ordered ZnIn0.5Al0.5AsS (P21, no. 4) by r2SCAN => ionisation energy of a hydrogen-like donor 16.9 meV, donor Bohr radius 39.4 Å, static permittivity εs in the screened Coulomb potential of a point charge 10.8
NaS6ScZr2 (P-31m, no. 162) by r2SCAN+rVV10 => ionisation energy of a hydrogen-like donor 84.9 meV, donor Bohr radius 5.2 Å, static permittivity εs in the screened Coulomb potential of a point charge 17.5
InO12Sn3Tl3 (P-1, no. 2) by r2SCAN => ionisation energy of a hydrogen-like donor 6.8 meV, donor Bohr radius 56.7 Å, static permittivity εs in the screened Coulomb potential of a point charge 18.7
ordered Hg0.5Cd0.5SiAs2 (I-4, no. 82) by r2SCAN => ionisation energy of a hydrogen-like donor 2.3 meV, donor Bohr radius 176.6 Å, static permittivity εs in the screened Coulomb potential of a point charge 17.5
ordered Ge0.25Si0.75 (P-4m2, no. 115) by r2SCAN => ionisation energy of a hydrogen-like donor 29.6 meV, donor Bohr radius 19.6 Å, static permittivity εs in the screened Coulomb potential of a point charge 12.3
BaLaMgO6Sb (Pc, no. 7) by PBEsol => ionisation energy of a hydrogen-like donor 26.05 meV, donor Bohr radius 13.6 Å, static permittivity εs in the screened Coulomb potential of a point charge 20.1
ordered Ga0.5Al0.5Sb (R3m, no. 160) by r2SCAN+rVV10 => ionisation energy of a hydrogen-like donor 4.8 meV, donor Bohr radius 109.7 Å, static permittivity εs in the screened Coulomb potential of a point charge 13.7
ordered ZnGa2Se2.4S1.6 (I-4, no. 82) by r2SCAN+rVV10 => ionisation energy of a hydrogen-like donor 29.8 meV, donor Bohr radius 25.5 Å, static permittivity εs in the screened Coulomb potential of a point charge 9.5
ClInS (F-43m, no. 216) by r2SCAN+rVV10 => ionisation energy of a hydrogen-like donor 66.4 meV, donor Bohr radius 12.2 Å, static permittivity εs in the screened Coulomb potential of a point charge 9.1
As2CdMgZn (P42/nmc, no. 137) by r2SCAN => ionisation energy of a hydrogen-like donor 0.7 meV, donor Bohr radius 328.9 Å, static permittivity εs in the screened Coulomb potential of a point charge 32.7
Mg2NdO6Sb (R-3, no. 148) by r2SCAN => ionisation energy of a hydrogen-like donor 59.45 meV, donor Bohr radius 10.2 Å, static permittivity εs in the screened Coulomb potential of a point charge 12.0
TlRaBiTeO6 (F-43m) by r2SCAN+rVV10 => ionisation energy of a hydrogen-like donor 2.8 meV, donor Bohr radius 60.1 Å, static permittivity εs in the screened Coulomb potential of a point charge 43.5